## ScIrSi3 in I4mm, +3% uniaxial strain along [110]
GGA-PBEsol results
a-axis lattice constant: 4.094 angstrom
cell length c: 9.702 angstrom
density: 6.569 g cm⁻³
mean distance to the closest neighbouring atom: 2.432 angstrom
shortest Si nearest-neighbour distance: 2.279 angstrom
longest Si–neighbour distance in the first coordination sphere: 2.507 angstrom

## Ti2AgCu in P4mm
DFT-LDA results
D(E<sub>F</sub>): 0.612 states/eV per atom
Fermi-surface average of v<sub>F</sub>: 3.847 10⁵ m/s